Q: What does r²SCAN on HSE06 geometries give for a pair made of substitutional oxygen on the nitrogen site and substitutional manganese on the gallium site (ON–MnGa) in gallium(III) nitride (GaN) (charge +1, spin 2, about Cs symmetry, nucleus: Ga with 4 N at 1.94 to 1.97 Å, 3.18 Å from the atom with the most spin, mean of 2 alike)?
A: The ⁶⁹Ga quadrupolar coupling constant C_Q is 7.75 MHz and the Voronoi atomic spin population ρ is 0.011 electrons.